Task: estimate the MACE-MPA-0 (machine-learned potential) result for a 2D sheet of Ag3Ga3S2Se4.
Answer: enthalpy of formation -0.33 eV/atom

Q: What does LDA give for PbMgSSe (Amm2)?
A: The enthalpy of formation is -0.71 eV/atom.